1. NbW in P4/nmm: r²SCAN atomic volume 16.8 Å3/atom
2. HfMoN2 in P312, V substituting for Mo (site 3 of 3), 1 in 9: GGA-PBEsol substitution energy -0.70 eV
3. Br3FeTl(0 1 0) in Pnma, 5.7 Å film: GGA-PBEsol ionization potential (IP) 5.27 eV
4. Cd4HgS4Se in Imm2: HSE ΔE_f -0.68 eV per atom
5. BaAgZn2 in R-3m, (11-20) surface, 9.0 Å film: r2SCAN+SOC vacuum work function 2.84 eV
6. GaNi2O4 in I41/amd, iron-for-gallium substitution (Fe_Ga), 1 in 4: r²SCAN lattice parameter a 5.803 Å, lattice constant c 8.192 Å, average bond length at the dopant site (4 nearest neighbors) 1.884 Å, volumetric strain based on volume per atom 0.409 %
7. NbTi8 in I4/mmm: GGA-PBEsol ΔE_f 0.07 eV per atom
8. Ca2PdPt3Si4 in C222, antimony-for-silicon substitution (Sb_Si) (site 2 of 3), 1 in 12: r²SCAN substitution energy 1.09 eV
9. trigonal Se in P3121, Mn substituting for Se, 11.1% Mn: GAM net spin magnetic moment per cell 3 Bohr magnetons, highest spin magnetic moment among all atomic sites 3.410 Bohr magnetons
10. Al4CrRu5(1 0 1) in P4/mmm, 11.6 Å film: AM05 (remark: doubtful) vacuum work function 3.78 eV
11. AsB3PSb in Cm, neutral phosphorus-on-arsenic antisite defect (P_As), 36-atom cell, from the pure elements: r²SCAN defect formation enthalpy ΔH_f -0.59 eV
12. Al3GaPSb3(11-20) in R3m, 6.4 Å film: GGA-PBEsol N(E) within ~0.2 eV of E_F 0.162 states/eV per atom
13. CRhV2 in P63/mmc, neutral rhodium-on-vanadium antisite defect (Rh_V), 32-atom cell, from the pure elements: PET-OMAD-S (machine-learned potential) defect formation enthalpy ΔH_f 1.93 eV
14. CrSe8V3 in R-3m, two-dimensional crystal, 1 layer: HSE03 (remark: doubtful: the cells may be in different spin or electronic states, so their differences needn't come from the stated change) net magnetization 0.46 μB per atom
15. D03 Mn3Si: HSE N(E) within ~0.4 eV of E_F 0.327 states/eV per atom, electron spin polarization in an energy window around E_F -88.36 %, highest spin magnetic moment among all atomic sites 1.333 Bohr magnetons; vs measured: ordered moment = 0.19 μB (DO3, for Mn, A,C site)
16. Ag3Co3CuIr in P-4m2, neutral cobalt-on-silver antisite defect (Co_Ag) (next to 4 Ag, 4 Co and 4 Ir), 32-atom cell: GGA-PBEsol mean outward relaxation of the nearest neighbours around the defect -0.071 Å, maximum host-atom displacement Δr_max 0.105 Å
17. GeSi5 in Cc, neutral silicon vacancy (V_Si) (site 2 of 5), 72-atom cell: GGA-PBEsol calculated energy gap between occupied and unoccupied states 0.000 eV
18. SSb4Te5 in Cm, two-dimensional crystal, 3 layers: r2SCAN+D3(BJ) calculated smallest valence-to-conduction band gap at the same k-point 0.212 eV
19. FrRb2TaTe4 in I-42m: r2SCAN+D3(BJ)-ATM calculated largest energy gap near the Fermi level 1.630 eV, calculated energy gap between occupied and unoccupied states 1.630 eV
20. Ba2SiSnZn2 in P-6m2: PET-OMAD-S (machine-learned potential) frequency of the lowest Γ-point optical mode (negative values denote imaginary frequencies) 61.53 cm^-1
21. AlRu2W(1 1 0) in Fm-3m, 4.3 Å film: r²SCAN N(E) within ~0.2 eV of E_F 0.499 states/eV per atom
22. In3La2Rh2(1 0 0) in C2/m, 4.7 Å film: HSE vacuum work function 2.55 eV
23. Fe5GaTi4 in P4/mmm: r2SCAN+rVV10 N(E) within ~0.2 eV of E_F 0.299 states/eV per atom
24. BaCa2MgO8Si2 in P-3, sodium-for-calcium substitution (Na_Ca), 1 in 6: PET-OMat-S (machine-learned potential) substitution energy 3.38 eV